Simulation summary

Q: What does LAK give for RaSe2 [C2/c] (remark: doubtful)?
A: The electron effective mass m* is 0.33 m₀.